First-principles data

- aqueous [Ru(OH)₃(H₂O)₃]⁺ ion, S = 1 state in an octahedral environment: B3LYP-D4/C-PCM with no outer waters shortest bond length from Ru to hydroxide 1.884 Å, longest bond length from Ru to hydroxide 1.920 Å, shortest bond length from Ru to water 2.131 Å, longest bond length from Ru to water 2.152 Å